DFT results

surface-hydroxylated m-HfO₂(-111) (2.3 OH_t and 2.3 OH_br per nm²), C atom (bonded to 2 H and 2 C; one of 2 alike) of intact adsorbed trimethyl(pyrrolidino)silane, coverage = 0.76/nm2 / PBEsol ΔSCF on r²SCAN+rVV10 geometries (remark: its lab check passed, but had no case like this) / C 1s core-level binding energy (CLBE, from the surface's pre-adsorption vacuum level, aligned to one measured peak): 290.02 eV
SiH₃CH₂CH₂⁺ + SiH₃⁻ channel in the electron-impact ion-pair dissociation of gas-phase (CH₂SiH₃)₂, parent molecule: 1,4-disilabutane / PBE0-D3(BJ)//ωB97X-D3(BJ) (remark: not checked against measurements) / thermodynamic energy threshold E_thr at 0 K: 9.14 eV
Al(CH₃)₂F on Rh(111) / rev-vdW-DF2 (remark: this method missed its lab check; some starts fell apart, so it may be short-lived) / E_ad (negative = bound): -1.95 eV / formation energy referenced to solid Al and gas-phase CH₄, HF and H₂: -2.04 eV
substitution step from [GeF₂(OH)₃]⁻ to [GeF₃(OH)₂]⁻ in water (HF consumed, H₂O released) / r²SCAN-D4/SMD//B3LYP-D4 with 12 explicit outer waters (remark: not checked against measurements, and ωB97M-V/SMD's mean absolute error on binding constants is 1.8 log units) / logarithm of the equilibrium constant (log_10 K) at 25 °C: 2.5
the gas-phase dissociation TiF3(NH2)⁻ → TiF3 + NH2⁻ / ωB97M-V//ωB97X-D3(BJ) (remark: not checked against measurements) / energy of dissociation at 0 K: 4.04 eV
In-Ga-Zn oxide (amorphous, 2:1:2 metal atomic ratio), metal with the most spin at interstitial H (charge 0; with a neutral H atom or a hole on O) / HSE06 on r²SCAN geometries (remark: a learned potential made the glass; the isotropic part lacks core polarization; such forms are almost never the stable ones; most sites ionize in HSE06) / isotropic ⁶⁷Zn hyperfine coupling (mean over 6 sites where that is Zn): -30.0 MHz / isotropic ⁶⁷Zn hyperfine coupling (lowest of 6 sites where that is Zn): -61.0 MHz / isotropic ⁶⁷Zn hyperfine coupling (highest of 6 sites where that is Zn): 4.0 MHz / scatter (1σ) of the isotropic ⁶⁷Zn hyperfine coupling (over 6 sites where that is Zn): 32 MHz
first transition state in the aqueous cleavage of the Si-N bond of Si(OH)2-NH in the ring Si(OH)2NH(SiH2NH) (a cluster model of silicon nitride) by water, 3 further explicit waters, in pure water, associative path; at this point: Si-O forms / B3LYP-D4/C-PCM / internuclear distance of the scissile Si–N bond to the leaving group: 1.963 angstrom / imaginary-mode frequency ν_i (magnitude): 96 1/cm / Si-O distance (forming bond): 2.353 angstrom / angle between the forming bond and the leaving-group bond: 164 degrees
reduced-density amorphous InGaZnO₄ (ρ = 4.75 g cm⁻³), O atom (bonded to 2 In and 1 Ga; 3.79 Å from the defect) at an O vacancy holding two H (charge +2; as one H on metal and a hydroxyl; the missing O was bonded to 1 In and 3 Zn; nearest metals Zn at 1.9 Å, In at 1.9 Å, Zn at 2.0 Å, Zn at 3.1 Å and Zn at 3.2 Å) / LAK on r²SCAN geometries (remark: such values missed their lab check; a learned potential made the glass) / oxygen-17 quadrupolar coupling C_Q: 5.36 MHz
MoP (molybdenum monophosphide) in P-6m2, neutral V_P defect / PBEsol on r²SCAN geometries (remark: not checked against measurements) / E_f (bulk P reference): 3.21 eV
Si(111), with one Cl on each top Si atom, surface Si atom (bonded to 3 Si, and to C of the adsorbate; 2.0 Å below the adsorbate-free surface's top heavy atom) beside reacted AlMe3 (split into C2H6AlCl (with Cl from the slab, with no bond to the surface) and CH3 (on Si)), coverage 0.87 per nm² / r²SCAN on r²SCAN+rVV10 geometries (remark: other products may be lower) / Bader charge on Si in the ground state: 0.93 e / Si Bader charge (core-hole state, incl. hole charge): -0.74 e
gaseous ZnCpEt, name: (cyclopentadienyl)(ethyl)zinc / r²SCAN-D4//ωB97X-D3(BJ) (remark: not checked against measurements) / ionisation energy (vertical): 8.39 eV / adiabatic ionisation potential (AIP) for forming the rearranged cation: 8.00 eV
In-Ga-Zn oxide (amorphous, 1:2:1 metal atomic ratio), O atom (bonded to 1 In and 2 Ga; 3.83 Å from the defect) at an O vacancy holding one H (charge -1; as H on metal; the missing O was bonded to 2 In and 1 Ga; nearest metals Ga at 1.6 Å, In at 1.9 Å, In at 2.3 Å, In at 3.2 Å and Zn at 3.3 Å) / r2SCAN (remark: not checked against measurements; a learned potential made the glass; metals trap two of the electrons, and in HSE06 such forms are almost never as stable as charge +1; without the cell's charged background, about 0.2 eV higher per unit of positive charge; with the core hole its sign may differ) / ΔE_B(O 1s, initial state) with respect to the pristine-film O average: 0.01 eV / ΔE_B(O 1s, initial state) with respect to the same site in the defect-free cell: 0.03 eV
bare W(110) slab, tetrakis(dimethylamido)hafnium adsorbed on a full inhibitor layer of 1,2-ethanedithiol (bound by ethanedithiol → C2H4* + 2 S* + H2; 2.0 per nm²), less one molecule per cell,, 1.48 nm² supercell / r²SCAN+rVV10 / d_min(Hf_molecule–S_inhibitor): 2.82 angstrom / z(Hf, precursor) − z(top heavy atom, undisturbed layer): 2.6 angstrom / Bader charge of the adsorbate: 0.16 e
gas-phase dissociative electron attachment e⁻ + Et2S2 → CH3CH2SSCH2CH2⁻ (as loosely held pieces) + H, parent molecule: diethyl disulfide / r²SCAN-D4//ωB97X-D3(BJ) (remark: not checked against measurements) / thermodynamic energy threshold E_thr at 0 K: 2.13 eV
gaseous CH2FI⁺, doublet, cation of: fluoroiodomethane / ωB97X-D3(BJ) / Hirshfeld spin on F: 0.00 / Hirshfeld spin on I: 0.96
amorphous Ga2O3, Ga atom (bonded to 5 O at 1.87 to 1.96 Å) (the higher in coupling of 2 such), defect-free, quenched sample 3 / LAK on r²SCAN geometries (remark: such values missed their lab check; a learned potential made the glass) / ⁷¹Ga quadrupolar coupling constant C_Q: 15.0 MHz
a-SiO₂ slab with 4.1 surface OH per nm², reaction O-[C3H9Si]* + MoF6 → O-MoF5* + [C3H9Si]F at a full inhibitor layer of (dimethylamino)trimethylsilane (bound by SiMe3(NMe2) + H* → SiC3H9* + C2H7N; 2.8 per nm²), 1.45 nm² supercell / r²SCAN+rVV10 (remark: one patch of a glass that a learned potential made; the slab has a lower form) / Bader net atomic charge of the reacting O at the saddle point: -1.41 e / Bader net atomic charge of the reacting Si at the saddle point: 2.95 e / Bader net atomic charge of the reacting Mo at the saddle point: 3.16 e / Bader net atomic charge of the reacting F at the saddle point: -0.73 e
monoclinic Hf₀.₅Zr₀.₅O₂, space group P21/c, with Ce substituted on 6.25% of the cation sublattice, ε_xx = ε_yy = 0% referred to the polar phase's (001) plane, this phase's own lowest-energy orientation, one SQS realization, Hf₁₅Zr₁₅Ce₂O₆₄ / r²SCAN+rVV10 / density (ρ): 7.959 g/cm^3 / effective polar-mode frequency: 341 1/cm
In-doped zinc-blende Ga₀.₇₅Sc₀.₂₅N (16.7% of cations replaced), fully relaxed Ga₂₈Sc₁₂In₈N₄₈ supercell, one special quasi-random structure / r²SCAN+rVV10 / volume per cation: 25.35 Å3
CdS (cadmium(II) sulfide) in P6₃mc, (10-10) inversion domain boundary with the IDB* structure, normal strain of −3% across the plane (negative = compressive), σ_⊥ held at the resulting value and its work included / PBEsol on r²SCAN geometries (remark: not checked against measurements) / fault energy per unit area: 131 mJ/m²
vacancy-compensated Gd-doped Pca2₁ Hf₀.₅Zr₀.₅O₂, Gd on 6.25% of cation sites and vacancies on 1.56% of O sites, ε = -3% (biaxial), (001) film, Hf₁₅Zr₁₅Gd₂O₆₃ SQS supercell, uniform P reversal, spacer and polar layers trading places / LDA (remark: the same calculation in r2SCAN+rVV10 missed its lab check; real films switch at far lower fields) / forward-switching intrinsic E_c, from the steepest gradient of the energy–polarization path: 10.3 MV/cm / intrinsic coercive field for backward switching, from the steepest slope of the energy path: 7.8 MV/cm
Ga adatom on free-standing single-layer hexagonal BN with a four-atom vacancy (one N plus its three nearest neighbours) whose 6 rim atoms are singly H-terminated, adsorbed state, 74-atom supercell of the sheet / HSE06+rVV10 on r²SCAN+rVV10 geometries / E_HOMO − E_vac (atom side): -3.54 eV / lowest unoccupied level relative to vacuum on the atom side: -2.01 eV
HCOO adlayer on the Ru(0001) surface, surface cell area 1.02 nm² / rev-vdW-DF2 (remark: lies above a mixture of thinner and denser layers in rev-vdW-DF2) / mean energy of formation per adspecies at a surface density of 2.9 nm⁻², relative to H₂O(g), CH₄(g) and H₂(g): 0.58 eV / mean energy of formation per adspecies at a surface density of 3.9 nm⁻², relative to H₂O(g), CH₄(g) and H₂(g): 0.57 eV
bare TiN(100), reaction [C2H5O]* + Mo(NtBu)2(NMe2)2 → NMe2* + [C2H5O]Mo(NtBu)2(NMe2) (Mo(NtBu)2(NMe2)2 = bis(tert-butylimido)bis(dimethylamido)molybdenum) at a full inhibitor layer of ethanol (bound by EtOH → C2H5O* + ½ H2; 6.7 per nm²), less one molecule per cell,, 1.78 nm² cell, gas at 10 Pa / transition-state theory on rev-vdW-DF2//r²SCAN+rVV10 (remark: not checked against measurements; from a constrained structure, not a true saddle; with estimated vibrations) / base-10 logarithm of the unimolecular rate constant from the adsorbed state in s⁻¹ at 250 °C: -19.1